## Li2PaBr6 in Pnnm
r2SCAN+rVV10 results
ΔE_f: -1.71 eV atom⁻¹

## Pd9Au2Hg2InSb2 in P4mm
r2SCAN results
ΔE_f: -0.31 eV atom⁻¹

## lead aluminum sulfide PbAl2S3 in P-3m1
r2SCAN results
ΔE_f: -0.99 eV atom⁻¹

## potassium lithium niobium sulfide KLi2NbS4 in I-42m
r2SCAN+rVV10 results
ΔE_f: -1.36 eV atom⁻¹

## Al16HOs2Re14Si16 in P1, spin-restricted
r2SCAN results
ΔE_f: -0.44 eV atom⁻¹

## AuCa2Cu6O24Pt7 in P-1
r2SCAN results
ΔE_f: -0.88 eV atom⁻¹

## bismuth gold telluride Bi2AuTe5 in R-3m
r2SCAN+rVV10 results
ΔE_f: -0.11 eV atom⁻¹

## half-Heusler ZrNiSn in F-43m
r2SCAN results
ΔE_f: -0.75 eV atom⁻¹

## magnesium gallium fluoride MgGaF5 in C2/c
r2SCAN results
ΔE_f: -3.26 eV atom⁻¹

## Ag16Ca15O64P16Zn in P1
r2SCAN results
ΔE_f: -2.36 eV atom⁻¹

## lead lutetium bismuth telluride PbLu4Bi7Te18 in P-3m1
r2SCAN+rVV10 results
ΔE_f: -0.67 eV atom⁻¹

## nickel vanadium oxide Ni7V16O48 in P-1
r2SCAN+U results
ΔE_f: -2.05 eV atom⁻¹

## CsNb9C6Se6 in P-31m
r2SCAN results
ΔE_f: -0.85 eV atom⁻¹

## Hg3SSe2 in Cc
r2SCAN+rVV10 results
ΔE_f: -0.22 eV atom⁻¹

## Ba8Si2Te7 in P2/c
r2SCAN+rVV10 results
ΔE_f: -1.77 eV atom⁻¹

## AcP in Fm-3m
HSE06 results
ΔE_f: -1.70 eV atom⁻¹

## cerium cadmium zirconium nitride CeCdZr3N6 in Cmc21
r2SCAN results
ΔE_f: -1.44 eV atom⁻¹

## CaCu5-type Cu5La
r2SCAN results
ΔE_f: -0.14 eV atom⁻¹
lab value: formation enthalpy -75.7 kJ/mol (298 K)

## lithium beryllium oxide Li10Be3O8 in P2/c
r2SCAN results
ΔE_f: -2.25 eV atom⁻¹

## K3Sc4Te8 in R-3m
r2SCAN+rVV10 results
ΔE_f: -1.40 eV atom⁻¹

## Nb2S4SeSn in P21/c
r2SCAN+rVV10 results
ΔE_f: -1.03 eV atom⁻¹

## Laves phase Cu3Mg2Si
r2SCAN results
ΔE_f: -0.24 eV atom⁻¹

## Mn4O24P6Sr in R-3
r2SCAN+U results
ΔE_f: -2.33 eV atom⁻¹

## AlO10RbTh2Ti2 in P21/c
r2SCAN results
ΔE_f: -3.48 eV atom⁻¹

## HgW2S4 in P-3m1
r2SCAN results
ΔE_f: -0.76 eV atom⁻¹

## scandium indium selenide ScIn2Se4 in R-3m
rev-vdW-DF2 results
ΔE_f: -0.86 eV atom⁻¹

## Ti4WC4N in R-3m
r2SCAN results
ΔE_f: -1.00 eV atom⁻¹

## lanthanum magnesium nitride La3MgN in Pm-3m
r2SCAN+rVV10 results
ΔE_f: -0.73 eV atom⁻¹

## tungsten aluminum boride W2AlB2 in Cmmm
r2SCAN results
ΔE_f: -0.30 eV atom⁻¹

## palladium copper silicide Pd5Cu2Si in Pbam
r2SCAN results
ΔE_f: -0.36 eV atom⁻¹

## copper molybdenum oxide Cu2MoO4 in P4/nbm
HSE06 results
ΔE_f: -1.27 eV atom⁻¹

## Ba7Cl2F12 in P-6
r2SCAN results
ΔE_f: -4.03 eV atom⁻¹